Simulation summary

r2SCAN+SOC run on trigonal Mg2Pb4Se5I (#156), far configuration finished: theoretical widest gap near the Fermi level = 0.631 eV, theoretical gap between filled and empty levels = 0.631 eV